ordered Mg₀.₄Zn₀.₆S₀.₄Se₀.₆ in R3m by r2SCAN50 -> calculated smallest direct gap 5.366 eV
GaSF in R3m, at 4 GPa by HSE06+D3 -> lattice constant a 3.585 Å, lattice constant c 14.23 Å, density 3.798 g/cm³, mean distance to the nearest neighbour 1.926 Å, shortest distance from Ga to its first shell of neighbours 1.759 Å, longest distance from Ga to its first shell of neighbours 1.759 Å
Be₂PN₃ in Cmc2₁, +1.5% uniaxial strain along [001] by r2SCAN+D3(BJ)-ATM -> energy relative to the unstrained cell 3.088 meV/atom, uniaxial stress, positive in tension 8.435 GPa
RhCu2Al in P4mm by PET-OMat-S (machine-learned potential) -> bulk modulus 157 GPa
TaNiSi in P-6m2 by DFT-HSE06 -> calculated band gap 0.00 eV
FeN4 in P-1, -3% biaxial strain in the (001) plane by DFT-r2SCAN (remark: without LO-TO splitting) -> top optical phonon 1277 cm⁻¹
Ti₃Nb in Cmcm by DFT-r2SCAN -> density of states within about 0.2 eV of the Fermi level 1.095 states/eV per atom
ordered TaZr₀.₇₅Ti₀.₂₅Si in C2/m by DFT-r2SCAN -> mean distance from Ti to its 8 nearest neighbours 2.683 Å, mean distance from Zr to its 8 nearest neighbours 2.722 Å